Computed values

With r²SCAN, we obtain for a (2 1 3) slab of tetragonal LuSc2WRu4 (I4/mmm) a surface energy of 2.31 J/m2.

With r²SCAN, we obtain for a (1 0 0) slab of monoclinic Zn5Ga16Sn3Sb24 (P2) a surface energy of 0.56 J/m2.

Calculations on the (10-11) surface of Sc3HfOs8 (P3m1) with r²SCAN yield a surface energy of 2.75 J/m2.

Calculations on a (0 0 1) slab of tetragonal Tl5Te3 (I4/mcm) with r2SCAN+rVV10 yield a surface energy of 0.34 J/m2.

With r²SCAN, we obtain for a (10-12) slab of hexagonal La3AgSnS7 (P63) a surface energy of 0.65 J/m2.

With r²SCAN, we obtain for a (1 0 1) slab of tetragonal Li6MgTe4 (P-4m2) (remark: may be polar) a surface energy of 0.38 J/m2.

With r²SCAN, we obtain for a (0 0 1) slab of triclinic Sr7Sn23Sb2O32 (P1) (remark: may be polar) a surface energy of 0.49 J/m2.

With r2SCAN+rVV10, we obtain for a (1 0 0) slab of tetragonal Zn2GeSiP4 (I-4) a surface energy of 1.20 J/m2.

With r²SCAN, we obtain for a (1 0 0) slab of orthorhombic Mg2AsN3 (Cmc21) a surface energy of 1.49 J/m2.

Calculations on the (100) surface of Al2Te2S (Cc) with r2SCAN+rVV10 (remark: may be polar) yield a surface energy of 0.53 J/m2.

With r²SCAN, we obtain for a (2 1 1) slab of cubic Tl2Pt2O7 (Fd-3m) (remark: may be polar) a surface energy of 1.83 J/m2.

Calculations on a (21-32) slab of trigonal Mg2CdSe3 (P-3m1) with r²SCAN yield a surface energy of 0.54 J/m2.

Calculations on a (1 1 1) slab of cubic Ti2WNi (Fm-3m) (spin polarisation off) with r²SCAN yield a surface energy of 2.65 J/m2.

With r²SCAN, we obtain for a (1 0 1) slab of scheelite SrWO4 a surface energy of 0.66 J/m2.

With r²SCAN, we obtain for the (001) surface of Zn2VO4 (Imma) a surface energy of 0.71 J/m2.

Calculations on a (1 0 2) slab of tetragonal Ga2GeTe (I-42d) with r2SCAN+rVV10 yield a surface energy of 0.76 J/m2.

Calculations on a (2 1 1) slab of cubic NaBaTiTaO6 (F-43m) with r²SCAN yield a surface energy of 1.08 J/m2.

Calculations on a (1 1 3) slab of tetragonal NiB (P42/nmc) (spin polarisation off) with r²SCAN yield a surface energy of 1.79 J/m2.

Calculations on a (01-12) slab of rhombohedral InAlO3 (R3c) with r²SCAN (remark: may be polar) yield a surface energy of 1.68 J/m2.

Calculations on a (1 0 0) slab of cubic Au4HgSb12 (Im-3) with r²SCAN yield a surface energy of 0.44 J/m2.

Calculations on a (1 0 0) slab of tetragonal BaSrF4 (P4/mmm) with r²SCAN yield a surface energy of 0.48 J/m2.

With r2SCAN+rVV10, we obtain for a (0 0 1) slab of orthorhombic IrS2 (Pnma) a surface energy of 0.25 J/m2.

Calculations on a (1 1 3) slab of orthorhombic Rh5AgIn6 (Pmmm) with r2SCAN+rVV10 yield a surface energy of 1.31 J/m2.

With r²SCAN, we obtain for a (2 1 0) slab of orthorhombic InAl3N4 (Pmn21) a surface energy of 2.06 J/m2.